Calculated properties

compound, space group, system, theory, result
ordered Cd0.75Hg0.25S0.5Te0.5, Amm2, "Bi incorporated on the Hg sublattice, substituted fraction x = 1/4", r2SCAN, "lattice parameter a 4.410 Å; unit cell dimension b 9.056 Å; lattice parameter c 12.29 Å; doped-site bond distance d_avg, averaged over the 4 nearest neighbours 2.894 Å; ΔV/V (per-atom volumes) 1.758 %"
HfZr2S3Se3, Cm, -, HSE06+D3, density 5.214 g/cm^3; average nearest-neighbour interatomic distance 2.581 Å; lattice parameter a 13.92 Å; unit cell dimension b 3.700 Å; lattice parameter c 8.976 Å; conventional-cell β 107.0 °
Mg2Sc6N, Fm-3m, -, PBEsol, calculated VBM–CBM gap 0.0 eV
CsCl-type RuSi, Pm-3m, "Cd substituting for Si, 1 in 16", HSE06, density of states within about 0.4 eV of the Fermi energy 0.129 states/eV per atom